Simulation summary

crystal; space group; system; method; remark; result
diamond cubic Si; Fd-3m; interstitial Y, charge +2, spin 1/2, about C3v symmetry, nucleus: Si with 4 Si at 2.34 to 2.36 Å, 4.58 Å from the atom with the most spin, mean of 3 alike; PBEsol on HSE06 geometries; -; site spin magnetisation (Voronoi-cell integration) 0.006 electrons
β-Si3N4; P63/m; Ti on Si's site next to interstitial H, charge -2, spin 1/2, about Cs symmetry, nucleus: Si with 4 N at 1.63 to 1.76 Å, 3.02 Å from the atom with the most spin, mean of 2 alike; DD-PBE0 on HSE06 geometries; -; site spin magnetisation (Voronoi-cell integration) 0.008 electrons
4H-silicon carbide; -; As-O pair (As_Si–O_i), 4H polytype, charge 0, spin 1/2, on the quasi-cubic site of Si, about C1 symmetry, nucleus: C with 4 Si at 1.86 to 1.88 Å, 1.86 Å from the atom with the most spin; HSE06; "this charge is never the stable one; probably depends on the cell's size"; "site spin magnetisation (Voronoi-cell integration) 0.026 electrons; local s-channel spin population (PAW-sphere projection) 0.006 electrons; spin-up minus spin-down p occupation in the atom's PAW sphere -0.002 electrons"